DFT results

Within rev-vdW-DF2, Ti substituting for one Al atom at a depth of 4.0 Å in Al-terminated Al3Ta(110) is found to have a z(Ti) − z(top atoms of clean surface) of -3.92 angstrom, an off-site relaxation distance of titanium of 0.05 angstrom, a closest titanium–tantalum contact distance of 2.77 angstrom, a closest titanium–aluminum contact distance of 2.83 angstrom, a net charge on titanium (Bader partitioning) of 0.83 e and a largest shift in a host atom's position of 0.12 angstrom.
Within rev-vdW-DF2, a substitutional Ti impurity at a lattice site 2.1 Å beneath the (110) surface of Mo is found to have a z(Ti) − z(top atoms of clean surface) of -2.15 angstrom, an off-site relaxation distance of titanium of 0.02 angstrom, a closest titanium–molybdenum contact distance of 2.67 angstrom, a net charge on titanium (Bader partitioning) of 1.04 e and a largest shift in a host atom's position of 0.04 angstrom.
the Si-terminated tetragonal MoSi2(112) surface with one Si atom at 4.4 Å depth replaced by Ti was studied in rev-vdW-DF2, where its z(Ti) − z(top atoms of clean surface) equals -4.03 angstrom, its off-site relaxation distance of titanium equals 0.32 angstrom, its closest titanium–molybdenum contact distance equals 2.53 angstrom, its closest titanium–silicon contact distance equals 2.64 angstrom, its net charge on titanium (Bader partitioning) equals 1.14 e and its largest shift in a host atom's position equals 0.29 angstrom.
Ti substituting for one Sc atom at a depth of 0.2 Å in Al/Sc-terminated Al3Sc(111) was studied in rev-vdW-DF2, where its z(Ti) − z(top atoms of clean surface) equals -0.44 angstrom, its off-site relaxation distance of titanium equals 0.20 angstrom, its closest titanium–aluminum contact distance equals 2.69 angstrom, its net charge on titanium (Bader partitioning) equals 0.82 e and its largest shift in a host atom's position equals 0.07 angstrom.
a substitutional Ti impurity at a lattice site 3.0 Å beneath the (10-10) surface of Ru was studied in rev-vdW-DF2, where its z(Ti) − z(top atoms of clean surface) equals -2.99 angstrom, its off-site relaxation distance of titanium equals 0.02 angstrom, its closest titanium–ruthenium contact distance equals 2.65 angstrom, its net charge on titanium (Bader partitioning) equals 1.28 e and its largest shift in a host atom's position equals 0.03 angstrom.
Within rev-vdW-DF2, one Ti solute atom at a substitutional site 4.0 Å under the FM Co(0001) surface is found to have a z(Ti) − z(top atoms of clean surface) of -3.96 angstrom, an off-site relaxation distance of titanium of 0.00 angstrom, a closest titanium–cobalt contact distance of 2.48 angstrom, a net charge on titanium (Bader partitioning) of 1.19 e, a change in the slab's magnetic moment of -4.5 μB and a largest shift in a host atom's position of 0.07 angstrom.
Ti substituting for one Sc atom at a depth of 4.8 Å in Sc-terminated ScSi(010) (axes c < a < b) was studied in rev-vdW-DF2, where its z(Ti) − z(top atoms of clean surface) equals -4.89 angstrom, its off-site relaxation distance of titanium equals 0.07 angstrom, its closest titanium–silicon contact distance equals 2.67 angstrom, its closest titanium–scandium contact distance equals 3.24 angstrom, its net charge on titanium (Bader partitioning) equals 1.09 e and its largest shift in a host atom's position equals 0.14 angstrom.
substitutional Ti at a top-layer Si site of Co/Si-terminated CoSi2(110) was studied in rev-vdW-DF2, where its z(Ti) − z(top atoms of clean surface) equals 0.15 angstrom, its off-site relaxation distance of titanium equals 0.19 angstrom, its closest titanium–cobalt contact distance equals 2.35 angstrom, its closest titanium–silicon contact distance equals 2.66 angstrom, its net charge on titanium (Bader partitioning) equals 1.19 e and its largest shift in a host atom's position equals 0.10 angstrom.
Within rev-vdW-DF2, a single Ti-for-Ni substitution 5.0 Å under the mixed Ni–Si termination of NiSi(010) (lattice parameters b < a < c) is found to have a z(Ti) − z(top atoms of clean surface) of -4.89 angstrom, an off-site relaxation distance of titanium of 0.25 angstrom, a closest titanium–silicon contact distance of 2.43 angstrom, a closest titanium–nickel contact distance of 2.59 angstrom, a net charge on titanium (Bader partitioning) of 1.08 e and a largest shift in a host atom's position of 0.30 angstrom.